Computed values

* reaction MoO(PhEt)* → Mo(PhEt)* + O* on Mo(321) precovered with 13.2 O per nm², 1.67 nm² cell, PhEt: ethylbenzene: rev-vdW-DF2 (remark: the layer has a lower arrangement that the search missed; the barrier may be too high, as the path starts above the reactants' lowest state) molybdenum-oxygen distance in the activated complex (bond being broken) 2.85 angstrom, rigid-slab imaginary frequency at the first-order saddle point, given as a positive number 143 cm⁻¹, Bader charge on the adsorbate in the transition state (net) -0.40 e, zero-point energy correction to the forward activation energy -0.02 eV